| formula | space group | system | measured | method | result |
|---|---|---|---|---|---|
| copper iodide (CuI) | - | nanosheet | - | r2SCAN | unit-cell edge length a 4.138 angstrom; distance between the outermost atomic planes 3.800 angstrom |
| YScRuAg | P4mm | - | - | r2SCAN | unit-cell edge length a 3.335 angstrom; c-axis lattice parameter 7.155 angstrom |
| YZnRhGe₂ | I4̄m2, #119 | - | - | r2SCAN | unit-cell edge length a 4.024 angstrom; c-axis lattice parameter 10.81 angstrom |
| Hf₄InN | P2/m, #10 | substitutional Sn impurity at the Hf site (Sn_Hf) (site 3 of 5), 12.5% Sn | - | r2SCAN | unit-cell edge length a 5.490 angstrom; b 3.255 angstrom; c-axis lattice parameter 12.81 angstrom; mean dopant–neighbour distance over the 12 closest atoms 3.197 angstrom; relative change in volume per atom 1.268 % |
| Rb₂MnF₅ | P4/mmm, #123 | - | a = 6.1, c = 4.14 Å (tetragonal) | r2SCAN | unit-cell edge length a 6.021 angstrom; c-axis lattice parameter 4.154 angstrom |
| Y₂Ir₄RhB₄ | Fmmm, #69 | - | - | r2SCAN | unit-cell edge length a 5.483 angstrom; b 9.687 angstrom; c-axis lattice parameter 11.35 angstrom |
| SrGeV₂O₈ | C2/m, #12 | - | - | HSE06 | unit-cell edge length a 8.506 angstrom; b 5.505 angstrom; c-axis lattice parameter 7.164 angstrom; density ρ 3.865 g/cm^3; mean nearest-neighbour distance 1.778 angstrom; conventional unit cell angle β 91.89 deg |
| Rh₅NiIn₆ | P2/m, #10 | - | - | r2SCAN | unit-cell edge length a 4.593 angstrom; b 6.203 angstrom; c-axis lattice parameter 7.064 angstrom |
| Hf₂B₃ | Cmcm, #63 | substitutional Al impurity at the B site (Al_B) (site 3 of 3), 1 in 30 | - | r2SCAN | unit-cell edge length a 3.499 angstrom; b 20.25 angstrom; c-axis lattice parameter 3.192 angstrom; mean dopant–neighbour distance over the 2 closest atoms 2.097 angstrom; relative change in volume per atom 2.058 % |
| Bi₃InO₆ | R3̄, #148 | substitutional Zn impurity at the In site (Zn_In) (site 2 of 2), 1 in 4 | - | r2SCAN | unit-cell edge length a 10.22 angstrom; c-axis lattice parameter 10.78 angstrom; mean dopant–neighbour distance over the 6 closest atoms 2.157 angstrom; relative change in volume per atom -1.701 % |
| Ca2Y3S6 | C2/m | N substituting for S (site 2 of 2), 1 in 18 | - | r2SCAN | unit-cell edge length a 6.805 angstrom; b 11.77 angstrom; c-axis lattice parameter 6.885 angstrom; mean dopant–neighbour distance over the 5 closest atoms 2.544 angstrom; relative change in volume per atom -1.138 % |
| Pd₇ZnAs₂Te₂ | I4/mmm, #139 | - | - | r2SCAN | unit-cell edge length a 3.933 angstrom; c-axis lattice parameter 29.25 angstrom |